Calculated properties

bare Ni(111), ordered monolayer of the carboxylic acid C7H5F9O2 (R-COOH → RCOO* + ½ H2, R = 1H,1H,2H,2H-perfluorohexyl), 2.75 molecules per nm², 1 per cell
functional: rev-vdW-DF2
remark: this kind of calculation missed its lab check; such changes were mostly too negative
overlayer-induced change in work function ΔW: -0.51 eV

bare rutile GeO2(110), ordered monolayer of the thiol C8H18S (R-SH → RS* + H*, R = octyl, H* on a surface anion), 2.8 molecules per nm², 1 per cell
functional: BEEF-vdW on rev-vdW-DF2 geometries
remark: this kind of calculation missed its lab check; sensitive to the slab's thickness; such changes were mostly too negative
Φ_coated − Φ_uncoated (step in E_vac at zero band bending): -1.73 eV

adsorbate-free Ir(111) surface, ordered monolayer of the phosphonic acid C6H7O3P (R-PO(OH)2 → RPO3H* + ½ H2, R = phenyl), Γ = 4.49 molecules nm⁻², 2/cell
functional: r2SCAN+rVV10 on rev-vdW-DF2 geometries
remark: this kind of calculation missed its lab check; such changes were mostly too negative
overlayer-induced change in work function ΔW: -2.54 eV

4H-SiC(0001) with one OH on every top-layer Si atom, ordered monolayer of the aminosilane C15H33NSi (O-H* + R-SiMe2(NMe2) → O-SiMe2R* + HNMe2, R = undec-10-enyl), Γ = 2.44 molecules nm⁻², 1/cell
functional: BEEF-vdW on rev-vdW-DF2 geometries
remark: this kind of calculation missed its lab check; on the hexagonally stacked one of this polytype's two terraces; such changes were mostly too negative; the uncoated slab has two close forms, which differ in work function
Φ_coated − Φ_uncoated (step in E_vac at zero band bending): 0.01 eV

bare Pt(111), ordered monolayer of the thiol C11H24OS (R-SH → RS* + ½ H2, R = 11-hydroxyundecyl), 4.28 molecules per nm², 2 per cell
functional: BEEF-vdW on rev-vdW-DF2 geometries
remark: this kind of calculation missed its lab check; such changes were mostly too negative
overlayer-induced change in work function ΔW: -2.06 eV

bare ZnO(10-10) in the wurtzite structure, ordered monolayer of the alcohol C4H10O (R-OH → RO* + H*, R = butyl, H* on a surface anion), Γ = 4.47 molecules nm⁻², 3/cell
functional: rev-vdW-DF2
remark: this kind of calculation missed its lab check; such changes were mostly too negative; protons moved, so the layer isn't quite the equation's product
Φ_coated − Φ_uncoated (step in E_vac at zero band bending): -1.22 eV

bare TiN(100), ordered monolayer of the sulfonic acid C10H5F17O3S (R-SO3H → RSO3* + ½ H2, R = 1H,1H,2H,2H-perfluorodecyl), 3.74 molecules per nm², 2 per cell
functional: r2SCAN+rVV10 on rev-vdW-DF2 geometries
remark: this kind of calculation missed its lab check; such changes were mostly too negative
overlayer-induced change in work function ΔW: 2.41 eV

pristine AlN(10-10), ordered monolayer of the phosphonic acid C11H25O4P (R-PO(OH)2 → RPO3H* + H*, R = 11-hydroxyundecyl, H* on a surface anion), Γ = 3.24 molecules nm⁻², 1/cell
functional: r2SCAN+rVV10 on rev-vdW-DF2 geometries
remark: this kind of calculation missed its lab check; such changes were mostly too negative; protons moved, so the layer isn't quite the equation's product
Φ_coated − Φ_uncoated (step in E_vac at zero band bending): 1.36 eV

adsorbate-free Cu(110) surface, ordered monolayer of the phosphonic acid C6H7O3P (R-PO(OH)2 → RPO3H* + ½ H2, R = phenyl), Γ = 4.46 molecules nm⁻², 2/cell
functional: BEEF-vdW on rev-vdW-DF2 geometries
remark: this kind of calculation missed its lab check; such changes were mostly too negative; a thicker slab binds a little more weakly; a proton has passed between the heads, so the equation gives their average form
overlayer-induced change in work function ΔW: -1.15 eV

bare Ag(111), ordered monolayer of the phosphonic acid C12H27O3P (R-PO(OH)2 → RPO3* + H2, R = dodecyl), 4.63 molecules per nm², 1 per cell
functional: optB88-vdW on rev-vdW-DF2 geometries
remark: this kind of calculation missed its lab check; such changes were mostly too negative; noisy by about 0.05 eV
overlayer-induced change in work function ΔW: 0.48 eV

hydroxylated α-Al2O3(0001), with 15.3 bridging OH per nm², ordered monolayer of the aminosilane C15H35NOSi (O-H* + R-SiMe2(NMe2) → O-SiMe2R* + HNMe2, R = 11-hydroxyundecyl), 2.56 molecules per nm², 2 per cell
functional: optB88-vdW on rev-vdW-DF2 geometries
remark: this kind of calculation missed its lab check; such changes were mostly too negative
Φ_coated − Φ_uncoated (step in E_vac at zero band bending): -0.38 eV

bare ZrN(100), ordered monolayer of the thiol C10H5F17S (R-SH → RS* + ½ H2, R = 1H,1H,2H,2H-perfluorodecyl), 3.82 molecules per nm², 2 per cell
functional: r2SCAN+rVV10 on rev-vdW-DF2 geometries
remark: this kind of calculation missed its lab check; such changes were mostly too negative
overlayer-induced change in work function ΔW: 2.74 eV

pristine NiAl(110), ordered monolayer of the phosphonic acid C12H24F3O3P (R-PO(OH)2 → RPO3H* + ½ H2, R = 12,12,12-trifluorododecyl), Γ = 3.46 molecules nm⁻², 2/cell
functional: optB88-vdW on rev-vdW-DF2 geometries
remark: this kind of calculation missed its lab check; such changes were mostly too negative; noisy by about 0.05 eV
overlayer-induced change in work function ΔW: -0.54 eV

clean hexagonal La2O3(0001), ordered monolayer of the carboxylic acid C9H18O2 (R-COOH → RCOO* + H*, R = octyl, H* on a surface anion), Γ = 4.99 molecules nm⁻², 2/cell
functional: r2SCAN+rVV10 on rev-vdW-DF2 geometries
remark: this kind of calculation missed its lab check; such changes were mostly too negative; includes a rearrangement of the surface
Φ_coated − Φ_uncoated (step in E_vac at zero band bending): -0.45 eV

clean rutile SnO2 (110) surface, ordered monolayer of the carboxylic acid C13H26O2 (R-COOH → RCOO* + H*, R = dodecyl, H* on a surface anion), Γ = 3.11 molecules nm⁻², 2/cell
functional: optB88-vdW on rev-vdW-DF2 geometries
remark: this kind of calculation missed its lab check; sensitive to the slab's thickness; such changes were mostly too negative
Φ_coated − Φ_uncoated (step in E_vac at zero band bending): -1.74 eV

ZrO2(001) (monoclinic, clean surface), ordered monolayer of the thiol C8H18S (R-SH → RS* + H*, R = octyl, H* on a surface anion), Γ = 3.73 molecules nm⁻², 1/cell
functional: optB88-vdW on rev-vdW-DF2 geometries
remark: this kind of calculation missed its lab check; such changes were mostly too negative; the surface may rebuild to a lower form
Φ_coated − Φ_uncoated (step in E_vac at zero band bending): -1.06 eV

adsorbate-free Al(111) surface, ordered monolayer of the alkyne C14H26 (R-C≡CH → RCC* + ½ H2, R = dodecyl), Γ = 4.15 molecules nm⁻², 2/cell
functional: optB88-vdW on rev-vdW-DF2 geometries
remark: this kind of calculation missed its lab check; such changes were mostly too negative; noisy by about 0.05 eV; a thicker slab binds a little more weakly
overlayer-induced change in work function ΔW: -1.34 eV

bare WC(0001), ending in W, ordered monolayer of the carboxylic acid C11H5F17O2 (R-COOH → RCOO* + ½ H2, R = 1H,1H,2H,2H-perfluorodecyl), 3.42 molecules per nm², 1 per cell
functional: r2SCAN+rVV10 on rev-vdW-DF2 geometries
remark: this kind of calculation missed its lab check; such changes were mostly too negative; a carboxylate has bent over, and binds through its carbon too
overlayer-induced change in work function ΔW: 0.23 eV

bare Rh(111), ordered monolayer of the phosphonic acid C6H6F9O3P (R-PO(OH)2 → RPO3H* + ½ H2, R = 1H,1H,2H,2H-perfluorohexyl), 2.3 molecules per nm², 1 per cell
functional: r2SCAN+rVV10 on rev-vdW-DF2 geometries
remark: this kind of calculation missed its lab check; such changes were mostly too negative
overlayer-induced change in work function ΔW: -0.49 eV

bare Au(111), ordered monolayer of the amine C18H39N (R-NH2 → RNH2*, R = octadecyl), 3.92 molecules per nm², 2 per cell
functional: BEEF-vdW on rev-vdW-DF2 geometries
remark: this kind of calculation missed its lab check; such changes were mostly too negative; without the herringbone reconstruction; not every molecule is bonded to the surface
overlayer-induced change in work function ΔW: -1.97 eV

bare anatase TiO2(101), ordered monolayer of the carboxylic acid C12H22O2 (R-COOH → RCOO* + H*, R = undec-10-enyl, H* on a surface anion), 3.45 molecules per nm², 2 per cell
functional: optB88-vdW on rev-vdW-DF2 geometries
remark: this kind of calculation missed its lab check; such changes were mostly too negative
Φ_coated − Φ_uncoated (step in E_vac at zero band bending): -0.99 eV

α-quartz SiO2(10-10) with 7.6 vicinal silanols per nm², ordered monolayer of the silanetriol C6H8O3Si (O-H* + R-Si(OH)3 → O-Si(OH)2R* + H2O, R = phenyl), 3.82 molecules per nm², 2 per cell
functional: rev-vdW-DF2
remark: this kind of calculation missed its lab check; such changes were mostly too negative; the silanes aren't cross-linked
Φ_coated − Φ_uncoated (step in E_vac at zero band bending): -0.69 eV

pristine MgO(100), ordered monolayer of the thiol C18H38S (R-SH → RS* + H*, R = octadecyl, H* on a surface anion), Γ = 4.55 molecules nm⁻², 2/cell
functional: optB88-vdW on rev-vdW-DF2 geometries
remark: this kind of calculation missed its lab check; such changes were mostly too negative; protons moved, so the layer isn't quite the equation's product
Φ_coated − Φ_uncoated (step in E_vac at zero band bending): 0.64 eV

bare Re(0001), ordered monolayer of the amine C4H11N (R-NH2 → RNH2*, R = butyl), 4.36 molecules per nm², 2 per cell
functional: rev-vdW-DF2
remark: this kind of calculation missed its lab check; such changes were mostly too negative
overlayer-induced change in work function ΔW: -2.80 eV

clean β-Ga2O3(010) slab, ordered monolayer of the carboxylic acid C7H6O2 (R-COOH → RCOO* + H*, R = phenyl, H* on a surface anion), Γ = 1.46 molecules nm⁻², 1/cell
functional: rev-vdW-DF2
remark: this kind of calculation missed its lab check; such changes were mostly too negative
Φ_coated − Φ_uncoated (step in E_vac at zero band bending): -1.49 eV

adsorbate-free W(110) surface, ordered monolayer of the carboxylic acid C7HF5O2 (R-COOH → RCOO* + ½ H2, R = pentafluorophenyl), Γ = 4.04 molecules nm⁻², 2/cell
functional: optB88-vdW on rev-vdW-DF2 geometries
remark: this kind of calculation missed its lab check; such changes were mostly too negative; noisy by about 0.05 eV
overlayer-induced change in work function ΔW: 0.02 eV

pristine RuAl(110), ordered monolayer of the alkyne C20H38 (R-C≡CH → RCC* + ½ H2, R = octadecyl), Γ = 5.32 molecules nm⁻², 2/cell
functional: optB88-vdW on rev-vdW-DF2 geometries
remark: this kind of calculation missed its lab check; r2SCAN+rVV10's magnetism here may be an artefact; such changes were mostly too negative; noisy by about 0.05 eV
overlayer-induced change in work function ΔW: -1.18 eV

β-Si3N4(0001) with surface densities of 6.0 nm⁻² for OH and 6.0 nm⁻² for NH, ordered monolayer of the silanetriol C6H3F5O3Si (O-H* + R-Si(OH)3 → O-Si(OH)2R* + H2O, R = pentafluorophenyl), Γ = 4 molecules nm⁻², 2/cell
functional: rev-vdW-DF2
remark: this kind of calculation missed its lab check; such changes were mostly too negative; the silanes aren't cross-linked
Φ_coated − Φ_uncoated (step in E_vac at zero band bending): -0.46 eV

bare (0001) surface of θ-TaN ending in an Ta layer, ordered monolayer of the phosphonic acid C10H6F17O3P (R-PO(OH)2 → RPO3H* + ½ H2, R = 1H,1H,2H,2H-perfluorodecyl), Γ = 3.36 molecules nm⁻², 1/cell
functional: r2SCAN+rVV10 on rev-vdW-DF2 geometries
remark: this kind of calculation missed its lab check; such changes were mostly too negative; a packing that reacted further is lower, so the layer may not last
overlayer-induced change in work function ΔW: -2.72 eV

adsorbate-free Ti(0001) surface, ordered monolayer of the amine C4H11N (R-NH2 → RNH2*, R = butyl), Γ = 4.49 molecules nm⁻², 1/cell
functional: optB88-vdW on rev-vdW-DF2 geometries
remark: this kind of calculation missed its lab check; r2SCAN+rVV10's magnetism here may be an artefact; such changes were mostly too negative; noisy by about 0.05 eV; without spin, though the layer may be magnetic
overlayer-induced change in work function ΔW: -2.66 eV

adsorbate-free Co(0001) surface, ordered monolayer of the thiol C18H38S (R-SH → RS* + ½ H2, R = octadecyl), Γ = 4.76 molecules nm⁻², 1/cell
functional: r2SCAN+rVV10 on rev-vdW-DF2 geometries
remark: this kind of calculation missed its lab check; such changes were mostly too negative
overlayer-induced change in work function ΔW: -1.93 eV

bare Ta(110), ordered monolayer of the sulfonic acid C4H10O3S (R-SO3H → RSO3* + ½ H2, R = butyl), 4.35 molecules per nm², 1 per cell
functional: r2SCAN+rVV10 on rev-vdW-DF2 geometries
remark: this kind of calculation missed its lab check; such changes were mostly too negative
overlayer-induced change in work function ΔW: -3.72 eV